First-principles data

formula  symmetry  theory  remark  result
YCuS$_2$  #19  r2SCAN meta-GGA  signs depend on the cell's orientation  SHG tensor component d$_{14}$ 2.86 pm/V
Ag2ScInS4  I-4  r2SCAN meta-GGA  signs depend on the cell's orientation  SHG tensor component d$_{14}$ 27.7 pm/V; SHG tensor component d$_{31}$ -0.57 pm/V
MgZn$_3$O$_4$  #31  r2SCAN meta-GGA  signs depend on the cell's orientation  SHG tensor component d$_{33}$ 10.4 pm/V; SHG tensor component d$_{31}$ -3.50 pm/V; SHG tensor component d$_{32}$ -3.47 pm/V
InGe$_2$NbO$_8$  #119  r2SCAN meta-GGA  signs depend on the cell's orientation  SHG tensor component d$_{31}$ 2.65 pm/V